Calculations on tetragonal CaPt2AlSi in P4/nmm with r2SCAN yield a bulk modulus of 126 GPa. Calculations on orthorhombic CrIrO4 in Cmmm with r2SCAN yield a bulk modulus of 257 GPa. With r²SCAN+rVV10, we obtain for the (001) surface of Ca2FeRuB2 in P-4m2 a surface energy per unit area of 0.65 J m-2. Calculations on monoclinic ScGa3N4 in Cm with r2SCAN yield a formation energy per atom of -0.90 eV per atom. Calculations on SrCo2O4 in P21/m with HSE06 yield a calculated band-gap energy of 2.73 eV. With HSE06, we obtain for orthorhombic BaHf4N6 in Cmcm a N_v*K* for holes (HSE06) of 2.0, a hole mass m_h along the lowest-mass direction with the HSE06 hybrid functional of 0.65 mₑ, a maximum effective mass of holes over all directions with the HSE06 hybrid functional of 7.71 mₑ, a min[E_VB1(k) − E_VB2(k)] for the top two valence bands near the VBM (HSE06) of 0.00 eV, an assured hole complexity factor calculated with the HSE06 hybrid functional of 1.6 and an assured hole DOS mass m_dh calculated with the HSE06 hybrid functional of 1.87 mₑ. Calculations on orthorhombic Cs3IO5 in Cmcm with r2SCAN yield a formation energy per atom of -1.25 eV per atom. With r2SCAN, we obtain for cubic Pa15TaN16 in Im-3m (non-spin-polarized) a ρ of 13.59 g/cm^3, an E_coh per atom of 7.31 eV per atom and a density of states at the Fermi level of 0.434 per eV per atom. Calculations on monoclinic Cu16Zn8Sn7WS32 in Cm with r²SCANh (remark: the magnetic order is undecided) yield a net magnetization of 0.03 μB per atom. With r2SCAN, we obtain for a neutral Hf vacancy in hexagonal Hf5Ga3 in P63/mcm (hafnium-rich environment) an energy of formation of 2.70 eV. Calculations on the (111) surface of TiCoNi2 in P4/mmm with r2SCAN yield a work function Φ of 4.82 eV. Calculations on tetragonal Mg4Hg11MnSe16 in I-42m with r²SCAN+rVV10 yield a V/N of 27.9 A^3/atom. With r2SCAN, we obtain for Y4ScPd2Cd in I4/mcm a V/N of 25.3 A^3/atom. With r2SCAN, we obtain for monoclinic Tc3Sb4 in C2/m a ρ of 8.76 g/cm^3, an energy above the lowest-energy combination of other phases of 44 meV/atom, an E_coh per atom of 4.17 eV per atom and a density of states at the Fermi level of 0.30 per eV per atom. With HSE06, we obtain for La3SbO3 in C2/m a calculated band-gap energy of 1.27 eV. Experimentally, CdMoTeO6 (P-421m) has a band gap of 3.59 eV (tetragonal). Calculations on tetragonal CdMoTeO6 in P-421m with r²SCAN+D4 yield a calculated direct gap E_g^dir of 3.60 eV.